Computed values

Within GGA-PBEsol, Cl substituting for Te in Ti3Te in P1 (1 in 8) is found to have a DOS near E$_{F}$ (about ±0.4 eV) of 0.893 states/eV per atom.

Within r2SCAN meta-GGA, neutral V$_\text{Zn}$ (next to 1 Y, 6 Zn and 7 Zr) in YZn$_{6}$Zr$_{5}$ in Immm (24 atoms/cell) is found to have a maximum atomic displacement in the host lattice of 0.122 angstrom.

Al$_{2}$CuISe$_{3}$ in Cm was studied in r2SCAN meta-GGA, where its hole conductivity effective mass (directional harmonic mean) equals 1.097 m_0.

Neutral V$_\text{O}$ (site 1 of 4) in Ge$_{3}$HfO$_{8}$ in P2/m (vs. pure elements, 48 atoms/cell) was studied in r2SCAN+D3(BJ)-ATM, where its ΔE$_{f}$ equals 5.25 eV.

BeGeN$_{2}$ in Pna2$_{1}$ was studied in GGA-PBEsol, where its atomic volume equals 9.2 Å3/atom.

Within vdW-DF-C09, enargite-type copper thiophosphate is found to have a calculated largest energy gap near the Fermi level of 1.323 eV and a calculated occupied-unoccupied gap of 1.323 eV.

Within GGA-PBEsol, an Ag$_{2}$S$_{4}$SnTi(0 1 0) slab in Pmn2$_{1}$ (13.1 Å thick film) is found to have an IP of 5.50 eV.

Within GGA-PBEsol, Zr5Ru4Ni in P4/mmm is found to have a min. optical phonon freq. at Γ (imag. as negative) of 51.12 1/cm.

Within r2SCAN meta-GGA, neutral V$_\text{O}$ (site 1 of 3) in CO$_{5}$Sc$_{5}$ in C2/m (33 atoms/cell) is found to have a DOS near E$_{F}$ (about ±0.4 eV) of 0.241 states/eV per atom.

Within PBEsol+SOC, the (110) surface of ScPtSn in F-43m (11.2 Å film) is found to have a DOS near E$_{F}$ (about ±0.2 eV) of 0.756 states/eV per atom.

HgMg$_{2}$Se$_{2}$Te in Cmc2$_{1}$ was studied in HSE06 hybrid DFT, where its hole conductivity effective mass (directional harmonic mean) equals 0.431 m_0.

C$_{2}$SeTeZr$_{4}$ in P-6m2 was studied in GGA-PBEsol, where its E$_{form}$ equals -1.17 eV per atom.